According to HSE06@PBE, ZrSnPtSe6 (R3) has a computed minimum direct energy gap of 1.691 eV.
According to DFT-PBE, InGaAl2AsP2Sb (Pm) has a computed minimum direct energy gap of 0.290 eV.
In the lab, SrTiO3 (Pm-3m) shows a smallest direct gap of 3.74 eV (photoelectrolysis quantum efficiency). At the DFT-PBE level, SrTiO3 (P63/mmc) shows a computed minimum direct energy gap of 1.849 eV.
At the DFT (r2SCAN) level, Na6SiWO8 (P2) (-1% biaxial strain in the (100) plane) shows a computed minimum direct energy gap of 3.435 eV.
According to GW (G₀W₀@PBEsol), RuFeS4 (P2/m) (+1.5% biaxial strain in the (010) plane) has a computed minimum direct energy gap of 1.010 eV.
According to DFT-PBEsol, RbAu3Se2 (P-3m1) (+3.6% biaxial strain in the (0001) plane, other dimensions held) has a computed minimum direct energy gap of 1.902 eV.
According to hybrid DFT (HSE06), Al3PAsSb (Cm) (on the lattice of Ga3PAsSb) has a computed minimum direct energy gap of 1.492 eV.
According to DFT-PBEsol, Sr2TiN2F2 (I4/mmm) (at 10 GPa) has a computed minimum direct energy gap of 0.354 eV.